Computed values

Crystal	Space group	Functional	Result
SrBiSbO6	P-31c	DFT-r2SCAN	nearest neighbours (Sb–O) 2.00 Å; nearest neighbours (Bi–O) 2.11 Å; nearest neighbours (Sr–O) 2.56 Å
BiCu₂O₆P	#62	DFT-r2SCAN	nearest neighbours (P–O) 1.52 Å; nearest neighbours (Cu–O) 1.92 Å; nearest neighbours (Bi–O) 2.21 Å
Bi₂Pb₂Te₅	#164	r2SCAN+rVV10	nearest neighbours (Pb–Te) 3.02 Å; nearest neighbours (Bi–Te) 3.07 Å
RuHfSi	#189	DFT-r2SCAN	nearest neighbours (Ru–Si) 2.45 Å; nearest neighbours (Hf–Si) 2.71 Å
Pt₂Li₅H₉	#140	DFT-r2SCAN	nearest neighbours (Pt–H) 1.64 Å; nearest neighbours (Li–H) 2.12 Å
defect chalcopyrite CdAl2Te4	I-4	r2SCAN+rVV10	nearest neighbours (Al–Te) 2.63 Å; nearest neighbours (Cd–Te) 2.83 Å
Sm2Ti2O7	Fd-3m	DFT-r2SCAN	nearest neighbours (Ti–O) 1.97 Å; nearest neighbours (Sm–O) 2.22 Å
GaCl₂	#52	r2SCAN+rVV10	nearest neighbours (Ga–Cl) 2.19 Å
berlinite-type BPO₄	-	DFT-r2SCAN	nearest neighbours (B–O) 1.46 Å; nearest neighbours (P–O) 1.53 Å
Zn₂SiSe₄	#121	DFT-r2SCAN	nearest neighbours (Si–Se) 2.28 Å; nearest neighbours (Zn–Se) 2.46 Å
RhBr₃	#12	r2SCAN+rVV10	nearest neighbours (Rh–Br) 2.48 Å
Sc₆SbS₄	#63	DFT-r2SCAN	nearest neighbours (Sc–S) 2.49 Å; nearest neighbours (Sc–Sb) 2.89 Å
SrO₃	#41	DFT-r2SCAN	nearest neighbours (O–O) 1.45 Å; nearest neighbours (Sr–O) 2.51 Å
Cu3GeO2(PO4)2	P21/m	DFT-r2SCAN	nearest neighbours (P–O) 1.52 Å; nearest neighbours (Ge–O) 1.73 Å; nearest neighbours (Cu–O) 1.91 Å
BaHI	#129	r2SCAN+rVV10	nearest neighbours (Ba–H) 2.71 Å; nearest neighbours (H–I) 3.52 Å
tarbuttite (Zn₂PO₅H)	-	DFT-r2SCAN	nearest neighbours (H–O) 0.97 Å; nearest neighbours (P–O) 1.53 Å; nearest neighbours (Zn–O) 1.96 Å